Computed values

Within r²SCAN, the Ni7VSi16 (110) surface [Fm-3m] is found to have a surface energy of 1.29 J/m².
The (210) surface of ZrRhGe [Pnma] was studied in r²SCAN, where its surface energy equals 1.79 J/m².